an adatom of N on free-standing monolayer 1T-ZrSe2; hybrid DFT (HSE06) (remark: the same atoms are lower as another defect; such sites, shapes and spins missed their lab check); vertical height of N above the outermost atomic layer of the monolayer, charge state 0 0.70 Å; Bader charge on N (q = 0) -0.94 e